Calculated properties

Calculations on orthorhombic Pt<sub>5</sub>Ag<sub>3</sub> (space group No. 38) (under biaxial strain of +1% in the (001) plane) with PET-OMat-S (machine-learned potential) yield an E(ε) − E(0) of 2.422 meV atom⁻¹ and a direction-averaged in-plane stress σ<sub>ip</sub> (positive for tension) of 2.396 GPa. Calculations on tetragonal Ti<sub>3</sub>WAl<sub>2</sub> (space group No. 123) with PET-OMat-S (machine-learned potential) yield a stiffness matrix element C44 of 86.44 GPa, a Poisson's ratio ν<sub>H</sub> in the Hill approximation of 0.297, a longitudinal sound velocity v<sub>l</sub> (polycrystalline) of 5.636 km s⁻¹, a transverse elastic wave velocity in the polycrystal of 3.028 km s⁻¹ and a Debye temperature (elastic) of 397.2 K.